Calculated properties

Task: estimate the PBEsol on HSE06 geometries result for an O vacancy with 2 Al in place of 2 Hf beside it (charge -2; 1.3 Å into the monoclinic HfO2 from the interface; nearest its centre are Al at 1.2 Å, Al at 1.6 Å and O at 2.4 Å) in a stack of monoclinic HfO2(001)/amorphous SiO2 stack (remark: atoms' shifts narrowly missed their lab check; one small model of the interface; includes a wider rearrangement of the stack).
Answer: Hf 4f ΔBE due to the defect (initial state, single atom, r = 3.4 Å from the defect centre) -0.50 eV, O 1s ΔBE due to the defect (initial state, single atom, r = 3.6 Å from the defect centre) -0.22 eV, O 1s ΔBE due to the defect (initial state, single atom, r = 3.7 Å from the defect centre) -0.56 eV, Si 2p ΔBE due to the defect (initial state, single atom, r = 3.8 Å from the defect centre) -0.87 eV, Si 2p ΔBE due to the defect (initial state, single atom, r = 3.9 Å from the defect centre) -0.62 eV and O 1s ΔBE due to the defect (initial state, single atom, r = 4.4 Å from the defect centre) -0.75 eV

Q: What does PBEsol on r²SCAN geometries give for an O vacancy (0.9 Å outside the electrode's outer plane; nearest its centre are Hf at 1.8 Å, Ti at 1.9 Å and Ti at 2.0 Å) in a stack of metal-insulator-metal stack of monoclinic (001) HfO2 with (111) TiN electrodes (remark: atoms' shifts narrowly missed their lab check; one small model of the interface)?
A: The Hf 4f ΔBE due to the defect (initial state, single atom, r = 1.8 Å from the defect centre) is 0.21 eV, the Ti 2p ΔBE due to the defect (initial state, single atom, r = 1.9 Å from the defect centre) is -0.19 eV, the Ti 2p ΔBE due to the defect (initial state, single atom, r = 2.0 Å from the defect centre) is -0.46 eV, the Ti 2p ΔBE due to the defect (initial state, single atom, r = 2.2 Å from the defect centre) is -0.34 eV, the O 1s ΔBE due to the defect (initial state, single atom, r = 2.4 Å from the defect centre) is 0.24 eV and the N 1s ΔBE due to the defect (initial state, single atom, r = 2.6 Å from the defect centre) is 0.03 eV.